Calculations on FeOCl [P2/c] (ε_[100] = -1%, uniaxial) with HSE03 (remark: doubtful: it includes the strain energy of another functional's geometry) yield an energy relative to the unstrained structure of -3.095 meV atom⁻¹.

Calculations on ZrHfO₄ [I4₁/a] (ε_[001] = +2.4%, uniaxial) with PBEsol yield an energy relative to the unstrained structure of 5.228 meV atom⁻¹ and a uniaxial tensile stress (negative in compression) of 6.532 GPa.

With GFN1-xTB (tight binding), we obtain for Ga₄ZnCdO₈ [F4̄3m] (under an applied pressure of 20 GPa) a volume of 10.0 Å³/atom.

With LDA, we obtain for Pt₃WSSe₇ [P3m1] a mean density of states in a window of roughly ±0.4 eV centred on E_F of 0.341 states/eV per atom.

With PBEsol, we obtain for Al₂GaAsSb₂ [Imm2] an a of 4.247 angstrom, a unit cell dimension b of 12.72 angstrom, a unit-cell edge length c of 5.983 angstrom, a theoretical density of 4.543 g cm⁻³ and a mean distance to the closest neighbouring atom of 2.532 angstrom.

With rev-vdW-DF2, we obtain for 1T-PtSe2 [P-3m1] (on the lattice of PtS2) (remark: without LO-TO splitting) a top zone-centre optical mode of 232 cm^-1.

Calculations on NbCrCN [R3m] with PET-OMat-S (machine-learned potential) yield an elastic stiffness c44 of 29.73 GPa, a ν (Hill average) of 0.372, a longitudinal sound speed in the polycrystalline material of 7.081 km s⁻¹, a polycrystalline transverse sound velocity of 3.192 km s⁻¹ and a Debye temperature Θ_D from the average sound velocity of 495.2 K.

Calculations on Zn5Se2Te3 [R3m] with Stillinger-Weber (force field) yield a volume of 26.1 Å³/atom.

Calculations on NbScSe₃ [R3̄] with PBE (remark: doubtful) yield a mean density of states in a window of roughly ±0.2 eV centred on E_F of 0.568 states/eV per atom.

With MACE-MPA-0 (machine-learned potential), we obtain for SnKCsCl₆ [F4̄3m] (ε_[001] = -1.6%, uniaxial) an energy relative to the unstrained structure of 0.262 meV atom⁻¹ and a uniaxial tensile stress (negative in compression) of -0.160 GPa.

With HSE06, we obtain for InLu₄LiS₈ [F4̄3m] a theoretical band gap E_g of 1.80 eV.

Calculations on NiFeB₂ [Pmn2₁] with LDA yield a theoretical band gap E_g of 0.00 eV.

With PBEsol, we obtain for CoW₃Si₈ [Immm] a volume of 13.1 Å³/atom.

Calculations on HfVCl8 [P2] with PET-OMat-S+D3(BJ) (machine-learned potential) yield a compression modulus of 12 GPa.

With optB88-vdW, we obtain for Sn₂MoS₆ [C2/m] (uniaxially strained by +2% along [100], zero transverse strain) a magnetic moment per atom of 0.07 μ_B/atom.

Calculations on GaSi₂VO₈ [I4̄m2] with RPBE yield a volume of 9.9 Å³/atom.

Calculations on Y₄As₂Se₃ [P6̄m2] with LDA yield a volume of 26.0 Å³/atom.

Calculations on spinel In₂CdO₄ [Fd3̄m] with LDA yield a theoretical band gap E_g of 0.85 eV.

With LDA, we obtain for CaK₂C₂O₆ [R3̄m] an electron effective mass m* of 1.07 m0.

Calculations on SrBaO₂ [P4/mmm] (under an applied pressure of 3 GPa) with PBEsol (remark: without LO-TO splitting) yield a top zone-centre optical mode of 305 cm^-1.

With PBE, we obtain for wurtzite GaSb [P63mc] a theoretical density of 5.302 g cm⁻³, a mean distance to the closest neighbouring atom of 2.687 angstrom, an a of 4.380 angstrom, a unit-cell edge length c of 7.220 angstrom and an average distance from the Ga site to its 4 nearest neighbors of 2.691 angstrom. Measurements on GaSb (zincblende, F-43m) find a density of 5.614 g/cm³.

With rVV10, we obtain for Sb₄S₃Te₃ [C2/m] a ΔE_f of -0.19 eV atom⁻¹.

With r²SCAN+D3(BJ), we obtain for MgZnNBr [R3m] (at 0.5 GPa) an a of 3.337 angstrom, a unit-cell edge length c of 18.22 angstrom, a theoretical density of 5.204 g cm⁻³, a mean distance to the closest neighbouring atom of 2.274 angstrom, a minimum first-shell distance around Zn of 2.092 angstrom and a maximum first-shell bond length around zinc of 2.092 angstrom.

With PBE, we obtain for a sheet of VReSe2S2 (-0.5% uniaxial strain in its plane, at right angles to a shortest lattice vector) (remark: doubtful) an electron affinity χ of 4.26 eV.